DFT results

With harmonic transition-state theory on optB88-vdW//rev-vdW-DF2, we obtain for the TiSi2(131) surface step SiBr3I(ad) → SiBr3(ad) + I(ad) (Strukturbericht C54, Si/Ti-terminated, cell edges a < b < c) (remark: the same calculation in rev-vdW-DF2 missed its lab check on barriers; it probably has a faster way to split; no saddle, as the path falls straight to the products) a base-10 logarithm of the per-site reverse rate constant in s⁻¹ at 300 °C and unit coverages of 0.8 and a log10 of the reactive sticking coefficient at 300 °C of 0.0.

With HSE06, we obtain for Si on La's site next to interstitial H in hexagonal La2O3 (space group P-3m1) (charge +1, spin 1/2, about C1 symmetry, nucleus: La with 7 O at 2.34 to 2.80 Å, 3.85 Å from the atom with the most spin) (remark: this charge is never the stable one; probably depends on the cell's size) a Voronoi spin population of the atom of 0.005 electrons, an atomic d spin population ρd (PAW sphere) of 0.003 electrons and a f-electron spin density integrated over the atomic PAW sphere of 0.002 electrons.

Calculations on a substitutional Au impurity adjacent to vanadium in an interstitial position in diamond cubic Si (Q = +2, S = 1, pseudo-C2v symmetry) with DD-PBE0 on HSE06 geometries yield a total gold spin population of -0.08 electrons, a total silicon spin population of 0.26 electrons and a total vanadium spin population of 1.82 electrons.

With r²SCAN, we obtain for vacancy-mediated Re diffusion in AlCTi2 (space group P6_3/mmc) (replacing aluminum, with an aluminum-site vacancy as its partner) a Bader atomic charge of rhenium in the transition-state configuration of -2.48 e, a Re magnetic moment at the saddle point of 0.05 μ_B, a transition-state relaxation volume of -5.2 Å^3, a closest Re-Al contact in the saddle-point configuration of 2.57 Å and a closest Re-Ti contact in the saddle-point configuration of 2.58 Å.